Cu2MgSiTe3S (Cm) / r2SCAN+rVV10 / enthalpy of formation -0.42 eV per atom
La3(BO3)S3 (P-1) / r2SCAN / enthalpy of formation -2.94 eV per atom
hexagonal Mn3Sn / r2SCAN / enthalpy of formation -0.04 eV per atom
MgZn2N2 (P-3m1) / r2SCAN / enthalpy of formation -0.32 eV per atom
Sc2GeO5 (C2/c) / r2SCAN / enthalpy of formation -3.07 eV per atom
GaO (Immm) / r2SCAN / enthalpy of formation -1.70 eV per atom
ordered Sr0.75Ca0.25O (Pm-3m) / r2SCAN / enthalpy of formation -3.00 eV per atom
CoAs (P63/mmc) / r2SCAN / enthalpy of formation -0.17 eV per atom; vs lab value: CoAs (Pnma): formation enthalpy -40.6 kJ/mol (298.15 K)
Nd2Cu(SO4)2(TeO3)2 (P-1) / r2SCAN / enthalpy of formation -1.97 eV per atom
V2P4S13 (P-1) / r2SCAN+rVV10 / enthalpy of formation -0.52 eV per atom
Zn2SiS4 (I-42m) / r2SCAN / enthalpy of formation -0.88 eV per atom
CaAl2As2O7 (R32) / r2SCAN / enthalpy of formation -2.50 eV per atom
Ta5N6 (P63/mcm) / r2SCAN / enthalpy of formation -1.31 eV per atom
CsBePO4 (Pnma) / r2SCAN / enthalpy of formation -2.69 eV per atom
K2VO(P2O7) (P4bm) / r2SCAN+U / enthalpy of formation -2.57 eV per atom
Bi12NbO20 (I23) / r2SCAN / enthalpy of formation -1.43 eV per atom
Ca2GeB2O7 (P-421m) / r2SCAN / enthalpy of formation -2.79 eV per atom
TiGe2O6 (C2/c) / r2SCAN / enthalpy of formation -2.27 eV per atom
AuInGeS3 (Cmcm) / r2SCAN / enthalpy of formation -0.39 eV per atom
jadeite (NaAlSi2O6) / r2SCAN / enthalpy of formation -3.01 eV per atom; vs lab value: formation enthalpy -3030.9 kJ/mol (jadeite, 298 K)
Ag2Se (Pnma) / r2SCAN / enthalpy of formation -0.12 eV per atom; vs lab value: Ag2Se (α (naumannite), P212121): formation enthalpy -42.73 kJ/mol, or -0.1476 eV/atom (solid-state EMF cell)
Na2Er2B2TeO10 (P21/c) / r2SCAN / enthalpy of formation -2.67 eV per atom
Cs2AgCl3 (Pnma) / r2SCAN+rVV10 / enthalpy of formation -1.79 eV per atom
cryolite-type Na3CrF6 / r2SCAN+U / enthalpy of formation -3.08 eV per atom